Simulation summary

- Hf$_{2}$InN (P6$_{3}$/mmc, #194): r²SCAN calculated bandgap energy 0.00 eV